| crystal | space group | case | theory | remark | result |
|---|---|---|---|---|---|
| CaNi4Si6(001) surface | I-42m, No. 121 | 4.2 Å film | hybrid DFT (HSE06) | doubtful | mean density of states in a window of roughly ±0.2 eV centred on EF 0.286 states/eV per atom |
| NbRh(010) surface | P2_1/m, No. 11 | 9.1 Å film | DFT (r2SCAN) | - | mean density of states in a window of roughly ±0.2 eV centred on EF 1.027 states/eV per atom |
| triclinic CuWO4(110) surface | - | 6.9 Å film | DFT (LDA) | not the ground state | mean density of states in a window of roughly ±0.2 eV centred on EF 0.574 states/eV per atom; maximum spin magnetic moment on a single atom 0.003 μB |
| MoCoNi2Si5(010) surface | Imm2, No. 44 | 7.6 Å film | r²SCAN+rVV10 | - | mean density of states in a window of roughly ±0.2 eV centred on EF 0.426 states/eV per atom |
| LaTiSb2(100) surface | P4/nmm, No. 129 | 12.7 Å film | hybrid DFT (HSE06) | - | mean density of states in a window of roughly ±0.2 eV centred on EF 0.682 states/eV per atom |
| Ti2V2Mn | I4/mmm | (101) surface, 11.8 Å film | DFT (r2SCAN) | - | mean density of states in a window of roughly ±0.2 eV centred on EF 1.153 states/eV per atom |
| Ir3Si(101) surface | I4/mcm, No. 140 | 10.9 Å film | r²SCAN+SOC | - | mean density of states in a window of roughly ±0.2 eV centred on EF 0.711 states/eV per atom |
| ZrNiSi | P6_3mc, No. 186 | - | v2-sregTM | - | mean density of states in a window of roughly ±0.2 eV centred on EF 0.261 states/eV per atom |
| CaAuIn2(110) surface | Cmcm, No. 63 | 8.4 Å film | DFT-PBEsol | - | mean density of states in a window of roughly ±0.2 eV centred on EF 0.453 states/eV per atom |
| MnAl | - | slab model of the (100) surface, about 8 Å thick (on the ordered crystal's own axes), with In for the outermost Al | DFT (r2SCAN) | - | mean density of states in a window of roughly ±0.2 eV centred on EF 0.564 states/eV per atom; spin polarization near EF -29.92 %; maximum spin magnetic moment on a single atom 3.715 μB |
| Fe3Si(0001) surface | P6_3/mmc, No. 194 | 4.1 Å film | hybrid DFT (HSE06) | - | mean density of states in a window of roughly ±0.2 eV centred on EF 0.363 states/eV per atom; spin polarization near EF -12.76 %; maximum spin magnetic moment on a single atom 3.032 μB |
| W3MoC4(11-20) surface | P-6m2, No. 187 | 5.8 Å film | hybrid DFT (HSE06) | - | mean density of states in a window of roughly ±0.2 eV centred on EF 0.445 states/eV per atom |